Simulation summary

Compound & Symmetry & Case & Theory & Remark & Result & experiment \\
\hline
Ta-Pt-Ni compound TaPt$_4$Ni$_4$ & I4/mmm & - & r²SCAN & - & average DOS within approximately ±0.2 eV of the Fermi level 0.852 states/eV per atom; spin polarisation of the electronic states near the Fermi level -54.52 %; maximum local spin moment 0.533 Bohr magnetons & - \\
VMo$_2$Si$_3$C$_6$ & P3m1 & - & r²SCAN & - & average DOS within approximately ±0.4 eV of the Fermi level 0.299 states/eV per atom & - \\
RbCdCl2Br & P4/mmm & - & TASK & - & hole effective mass m$_h$* harmonically averaged over directions 0.607 m₀ & - \\
V-Fe-Zn-Cu compound V$_4$Fe$_4$Zn$_3$Cu & I4mm & - & SevenNet-0 (machine-learned potential) & - & arithmetic mean of the Voigt and Reuss shear moduli 38.02 GPa; Young's modulus E in the Hill approximation 106.5 GPa; elastic stiffness coefficient c$_{11}$ 239.5 GPa; elastic stiffness coefficient c$_{12}$ 163.2 GPa; elastic stiffness coefficient c$_{13}$ 146.3 GPa; elastic stiffness coefficient c$_{33}$ 212.9 GPa & - \\
U-V compound UV$_2$ & Fd-3m & uniaxial strain ∥ [001]: +4.5% & MACE-MPA-0 (machine-learned potential) & - & E$_{strained}$ − E$_{unstrained}$ 5.191 meV atom⁻¹; uniaxial stress (tension positive) 2.106 GPa & - \\
rubidium barium phosphide (RbBaP) & F-43m & constrained to the KBaP lattice & HSE & - & E$_{onset}$ (α = 10 μm⁻¹) 2.642 eV; spectral reflectance at 589 nm 22.46 %; refractive index at 589 nm 2.798; extinction coefficient k at 589 nm 0.095; refractive index at 193 nm 1.211; extinction coefficient k at 193 nm 1.450 & - \\
Y-Ti-Co compound YTi$_2$Co$_3$ & P4/mmm & constrained to the YHf$_2$Co$_3$ lattice & EV93 & - & spin polarisation of the electronic states near the Fermi level 20.26 %; maximum local spin moment 1.092 Bohr magnetons & - \\
La3Co2O7 & I4/mmm & - & GGA-PBEsol & - & formation energy from the elements -2.54 eV atom⁻¹ & - \\
Ca$_2$Mo$_2$NO$_5$ & P4/mmm & - & GGA-PBEsol & - & lowest ω$_{opt}$(Γ) (< 0 if imaginary) -84.34 cm^-1 & - \\
1T-palladium diselenide & - & +2.4% uniaxial deformation along [0001], cell otherwise fixed & HSE & - & calculated VBM–CBM gap 0.00 eV & PdSe2 (orthorhombic, Pbca): band gap 0.4 eV (polycrystal, thermal gap, p-type) \\
Ba2IrAu & R3m & +2.4% biaxial strain in the (0001) plane & M06-SX & doubtful: the average over energy may be far from the value at the Fermi level itself, and can even change the other way & average DOS within approximately ±0.2 eV of the Fermi level 0.379 states/eV per atom & - \\
barium aluminum niobate & Fm-3m & +2% biaxial strain parallel to (111), zero out-of-plane strain & HSE & doubtful: the result may have an error that comes from the set-up or the analysis & CBM effective mass 1.05 m₀ & - \\
Sc-Os-Cu compound Sc$_2$OsCu & P4/mmm & - & r²SCAN & - & elastic stiffness coefficient c$_{13}$ 86.11 GPa; elastic stiffness coefficient c$_{33}$ 156.6 GPa; elastic stiffness coefficient c$_{44}$ 61.84 GPa; Voigt-Reuss-Hill Poisson ratio ν$_{VRH}$ 0.296; longitudinal sound speed in the polycrystalline material 4.835 km/s; transverse wave speed c$_T$ in a polycrystalline solid 2.602 km/s & - \\
sodium neptunium oxide (Na$_5$NpO$_6$) & C2/m & - & GGA-PBEsol & - & static ε$_r$ 12.3 & - \\
barium magnesium silver silicide (BaMg$_2$AgSi) & I4mm & - & PET-OMAD-S (machine-learned potential) & - & elastic stiffness coefficient c$_{44}$ 26.71 GPa; Voigt-Reuss-Hill Poisson ratio ν$_{VRH}$ 0.264; longitudinal sound speed in the polycrystalline material 4.165 km/s; transverse wave speed c$_T$ in a polycrystalline solid 2.358 km/s; Debye temperature from elastic wave velocities 268.8 K & - \\
tantalum tungsten molybdenum nitride (TaW$_4$MoN$_6$) & P-6m2 & - & WC & doubtful: it includes the strain energy of another functional's geometry & formation energy from the elements -0.70 eV atom⁻¹ & - \\